{"compound": "tetragonal SrNi2ZrO6", "space_group": "P4/mmm", "system": "under 12 GPa pressure", "method": "PW91+U", "DOS within ~0.2 eV of EF [states/eV per atom]": 0.241}
{"compound": "hexagonal TaMoSe2Te2", "space_group": "P-6m2", "system": "-2.4% strain applied along the [1-100] axis", "method": "rev-vdW-DF2", "DOS within ~0.2 eV of EF [states/eV per atom]": 0.558, "elastic strain energy [meV per atom]": 4.902, "longitudinal stress in uniaxial tension (+) or compression (−) [GPa]": -2.788}